## monoclinic Na$_{2}$Ag$_{2}$HgCl$_{6}$ (C2/m)
HSE06 hybrid DFT results
calculated energy band gap: 2.9 eV

## stillwellite-(Ce) (CeSiBO$_{5}$)
r2SCAN+U results
single-crystal elastic constant C11: 243 GPa
single-crystal elastic constant C12: 91.1 GPa
single-crystal elastic constant C13: 116 GPa
single-crystal elastic constant C33: 278 GPa
single-crystal elastic constant C44: 72.5 GPa
single-crystal elastic constant C14: -3.8 GPa

## triclinic C$_{20}$H$_{14}$Br$_{4}$N$_{6}$O$_{6}$ (P$\bar{1}$)
r2SCAN+rVV10 results
energy separation between the two highest valence bands: 0.24 eV

## triclinic C$_{14}$H$_{12}$CdN$_{4}$O$_{2}$S$_{2}$ (P$\bar{1}$)
r2SCAN+rVV10 results
energy above the convex hull: 262 meV atom⁻¹
cohesive energy: 4.91 eV/atom
crystal density: 1.87 g cm⁻³

## tetragonal Sr$_{2}$Cu$_{4}$BiAs$_{3}$ (P$\bar{4}$m2)
r2SCAN meta-GGA results
single-crystal elastic constant C11: 111 GPa
single-crystal elastic constant C12: 61.3 GPa
single-crystal elastic constant C13: 55.2 GPa
single-crystal elastic constant C33: 119 GPa
single-crystal elastic constant C44: 21.6 GPa
single-crystal elastic constant C66: 34.1 GPa

## Sc3AgAu2 (P4/mmm)
r2SCAN meta-GGA results
volume-normalized absorption cross section of a small nanosphere in water (400–700 nm): 27 μm²/μm³
volume-normalized absorption cross section of a small nanosphere in water (700–1350 nm): 9.7 μm²/μm³

## K5AuBr4 (C2/m)
r2SCAN+rVV10 results
average K Bader charge: 0.83 e
average Au Bader charge: -0.80 e
average Br Bader charge: -0.84 e

## C7H7Cl2NO2S (P-1)
r2SCAN+rVV10 results
EFG V$_{zz}$ (N): -10.5 ×10²¹ V/m²
η of the EFG at N: 0.33
absolute value of eQV_zz/h at the nitrogen nucleus: 5.18 MHz
highest nuclear quadrupole resonance frequency of nitrogen: 4.31 MHz
EFG V$_{zz}$ (S): 4.59 ×10²¹ V/m²
η of the EFG at S: 0.37